Calculated properties

- GaInSn2Sr3 in Imm2: r²SCAN permittivity at 633 nm (ε1) 12, permittivity at 633 nm (ε2) 16